F2 on unpassivated, bare Cu(111), coverage 1.14 per nm², reacted: split into 2 × F (on Cu), 1 F-F bond opened by RPBE -> shortest interfacial F-Cu bond, adsorbate F to substrate Cu 2.05 Å